{"compound": "La2Si2O7 with an amorphous structure", "system": "reaction La-O + H2O → La-OH + H-O of one molecule with one La-O bond, in the transition state of attack at La bonded to 6 O, leaving O bonded to 3 La at 127° and 138° to the reacting bond, a single 2.16 Å bond selected for low TS energy", "method": "r2SCAN+rVV10", "remark": "a learned potential made the glass; the attacked bond doesn't fully break; a higher saddle may lie on the way", "q_Bader(attacked La) [e]": 2.23, "Bader charge on the leaving O atom [e]": -1.34, "Bader effective charge of the O atom originating from the molecule [e]": -1.30, "net Bader charge on the transferring H [e]": 0.60}
{"compound": "LaAlO3 with an amorphous structure", "system": "reaction La-O + NH3 → La-NH2 + H-O of one molecule with one La-O bond, at one 2.37 Å bond picked for a low product, with the attacked La bonded to 6 O, and the leaving O to 4 La at angles of 96°, 115° and 138° to the bond, in the product", "method": "r2SCAN+rVV10", "remark": "a learned potential made the glass; other bonds change too; the attacked bond doesn't fully break", "q_Bader(attacked La) [e]": 2.14, "Bader charge on the leaving O atom [e]": -1.36, "Bader effective charge of the N atom originating from the molecule [e]": -1.56, "net Bader charge on the transferring H [e]": 0.59}